Computed values

When a surface Hf atom (bonded to 3 O and 5 F, and to N of the adsorbate; 1.6 Å below the adsorbate-free surface's top heavy atom) beside intact adsorbed Zr(NMe2)4 on monoclinic HfO2(-111) fluorinated to 18.3 F atoms/nm² (coverage 0.76 per nm²) is calculated with PBEsol ΔSCF on r2SCAN+rVV10 geometries (remark: its lab check passed, but had no case like this; the surface is metastable, as it has a lower form; its calibration, in a metal, may not carry over; a bond of the surface opens; less sure, as electrons probably drifted into a level that the hole pulls down; less sure for a transition metal in a compound), the Hf 4f7/2 BE (vs. E_vac of the adsorbate-free surface, one-point calibration to experiment) is 24.40 eV.
When Si-site C near the boundary between SiO2 and polar-face 4H-SiC (0.9 Å into the amorphous SiO2 from interface 2, the C face, (000-1), of 4H-SiC against SiO2, at a site bonded to 1 C + 3 O) is calculated with HSE06 (remark: one site in one model; this method missed its lab check), the U_eff = E(q+1) + E(q−1) − 2E(q) at q = -1 is -1.26 eV.
We ran RPBE//rev-vdW-DF2 on adsorbed H2O on Ru(0001) (cyclopentadienyl precoverage 1.9 nm⁻²) (1.59 nm² cell) (remark: the same calculation in rev-vdW-DF2 missed its lab check on clean surfaces; the clean surface's cell may differ in width) and found that its shift in adsorption energy vs. the clean surface (positive if weaker) is 0.20 eV.
We ran ωB97X-D3(BJ) on the transition state of the gas-phase abstraction Rh(Me-amd)(CO)2 + Cl → Rh(CH3NC(CH2)NCH3)(CO)2 + HCl (doublet path; Me-amd: N,N'-dimethylacetamidinate) and found that its d(C–H) of the breaking bond is 1.45 Å, its Mayer bond order for the C-H bond being cleaved is 0.41, its bond-forming Cl···H distance is 1.53 Å and its Cl–H Mayer bond order (forming bond) is 0.56.
When a Ga dangling bond (backed by three N) near the interface of SiO2 on the polar faces of GaN (0.7 Å into the GaN from interface 1, the Ga face, (0001), of GaN against SiO2, total charge 0, reaction: among the atoms of Ga-H + H′2, a step that breaks Ga-O, Ga-H and H-H and forms Ga-H and H-H) is calculated with r2SCAN (remark: one path at one site in one model; a more direct path may be much lower; not checked against measurements), the TS energy vs. isolated neutral passivated site + H2(g) is 0.83 eV.
We ran r2SCAN on r2SCAN+rVV10 geometries on a surface Mo atom (bonded to 10 Mo, and to C of the adsorbate; level with the adsorbate-free surface's top heavy atom; one of 3 alike) beside intact adsorbed Mo(C6H6)2 on pristine Mo(110) (coverage 0.89 per nm²) (remark: partly dissociated, with a bond stretched by over 18%) and found that its ground-state partial charge on Mo from Bader analysis is 0.17 e, its Bader charge on Mo in the core-hole state, including the charge of the hole is -0.28 e and its spread of the Mo 3d5/2 initial-state shifts across like atoms (highest minus lowest) is 0.17 eV.
We ran ωB97M-V//r2SCAN+rVV10 on SiH2Cl2 adsorbed on β-Si3N4(10-10) with 4.5 NH2 and 4.5 NH per nm² (coverage 0.76 per nm², intact) (remark: not checked against measurements) and found that its E_ads (negative for stable adsorption) is -0.94 eV.
When an O atom (bonded to 2 In and 1 Ga; 3.04 Å from the defect) at an O vacancy holding one H (charge +1; as H on metal; the missing O was bonded to 3 In; nearest metals In at 2.1 Å, In at 2.3 Å, In at 2.5 Å, In at 3.1 Å and In at 3.2 Å) in a-InGaZnO (In:Ga:Zn = 4:1:1) is calculated with LAK on r2SCAN geometries (remark: such values missed their lab check; a learned potential made the glass), the ¹⁷O C_Q is 4.35 MHz.
When the bimolecular gas-phase abstraction step OH + Ta(CH3)3Cl2 → H2O + Ta(CH2)(CH3)2Cl2 is calculated with ωB97M-V//ωB97X-D3(BJ), the Eckart tunnelling factor κ at 100 °C for the highest TS is 1, the Eckart tunnelling factor κ at 200 °C for the highest TS is 1, the Eckart tunnelling factor κ at 300 °C for the highest TS is 1 and the Eckart tunnelling factor κ at 400 °C for the highest TS is 1.
When a Cl atom (bonded to 2 Ga of the surface; one of 2 alike) of reacted SiCl4 (split into Cl2Si (on O) and 2 × Cl (on Ga)) on bare β-Ga2O3(010) (coverage 0.73 per nm²) is calculated with HSE06 ΔSCF on r2SCAN+rVV10 geometries (remark: its lab check passed, but had no case like this; the surface is metastable, as it has a lower form; other products may be lower), the Cl 2p3/2 BE (vs. E_vac of the adsorbate-free surface, one-point calibration to experiment) is 205.43 eV.
When Ti-site Pt in rutile TiO2 (P42/mnm) (charge -1, spin 1/2, about D2h symmetry) is calculated with r2SCAN on HSE06 geometries, the sum of O atomic spin populations is 0.11 electrons, the sum of Pt atomic spin populations is 0.38 electrons and the sum of Ti atomic spin populations is 0.52 electrons.
When GaP (F-43m) with Zn on 6.25% of the Ga sites (1.5×10²¹ cm⁻³) (periodic array of neutral dopants, at the undoped r2SCAN lattice, no spin-orbit coupling) is calculated with TASK on r2SCAN geometries (remark: not checked against measurements), the Ec(L) − E_CBM in the undoped host is 0.239 eV, the L-valley energy relative to the conduction band edge (doped minus undoped) is -0.036 eV, the position of the Γ conduction-band minimum relative to Ec before doping is 0.808 eV and the change in Γ-valley energy upon doping, measured from the conduction band edge is -0.029 eV.
When the reaction Si2H6(g) + H* → SiH3* + SiH4(g) (exchange with a surface group; the molecule's Si atom gives one of its own H atoms to the leaving group, and takes the surface's) at a surface Sn atom next to Ge on H-covered Ge(001)-2×1 (2.56 nm² cell) is calculated with transition-state theory on ωB97M-V//r2SCAN+rVV10 with a CCSD(T) cluster correction (remark: not checked against measurements), the log10 r (r in s⁻¹ per free site), from the gas phase at 1 Torr and 300 °C is -11.5, the log10 r (r in s⁻¹ per free site), from the gas phase at 1 Torr and 400 °C is -9.4, the log10 r (r in s⁻¹ per free site), from the gas phase at 1 Torr and 500 °C is -7.8, the log10 k (s⁻¹) for barrier crossing from the adsorbed state, 300 °C is -4.5, the log10 k (s⁻¹) for barrier crossing from the adsorbed state, 400 °C is -1.9 and the log10 k (s⁻¹) for barrier crossing from the adsorbed state, 500 °C is 0.0.
We ran PBEsol ΔSCF on HSE06 geometries on an O atom (bonded to 4 Al at 1.85 to 2.27 Å; 2.4 Å from the defect's centre; 2.2 Å into the amorphous Al2O3 from the interface at the C face (000-1) of 4H-SiC) at an O vacancy (charge +2; 2.1 Å into the amorphous Al2O3 from the interface at the C face (000-1) of 4H-SiC) in a stack of Al2O3 on (0001)-oriented SiC (4H polytype) (remark: atoms' shifts narrowly missed their lab check; one small model of the interface; includes a wider rearrangement of the stack) and found that its O 1s binding energy shift relative to the average inside the defect-free amorphous Al2O3 is 0.95 eV, its O 1s ΔBE (initial-state part, ref. mean BE inside a-Al2O3 without the defect) is 1.53 eV and its final-state contribution to the O 1s core-level shift relative to the mean line inside defect-free amorphous Al2O3 is -0.58 eV.
We ran r2SCAN on r2SCAN+rVV10 geometries on an N atom (bonded to 2 C, and to Cu of the surface) of intact adsorbed pyridine on clean Cu2O(111) surface (coverage 0.81 per nm²) (remark: another termination may be more stable; the surface is metastable, as it has a lower form; includes a rearrangement of the slab; less sure, as electrons probably drifted into a level that the hole pulls down) and found that its Bader charge on N in the core-hole state, including the charge of the hole is -1.20 e and its change in adsorbate Bader electron population from the ground state to the core-hole state (overestimates electron transfer) is 0.38.
When an O vacancy with added 2 H near the interface of HfO2/SiO2 on Si(001) (0.1 Å into the amorphous SiO2 from interface 1, the upper (001) face of Si against SiO2) is calculated with HISS (remark: one site in one model; not checked against measurements), the energy required to remove 2 H as free atoms, with the charge staying at 0 is 4.77 eV, the binding energy vs. 2 free H atoms (bound if > 0), Fermi energy at the valence-band maximum of Si is 4.77 eV, the binding energy relative to 2 free H atoms (positive if bound), Fermi level at mid-gap of Si is 4.77 eV and the energy released on binding 2 free H atoms, EF = E_CBM of Si is 4.77 eV.